PBEsol run on iridium in Fm-3m, #225, solute Sn on the (111) surface, unreconstructed, with the B step (close-packed, with a triangular microfacet), on the vicinal (332) surface with terraces 12.5 Å wide, one Sn per 8.1 Å of step, with Sn as an adatom on the terrace, in an fcc hollow (remark: not checked against measurements; on a coarse k-mesh) finished: energy above the most favorable adatom position on the terrace = 0.01 eV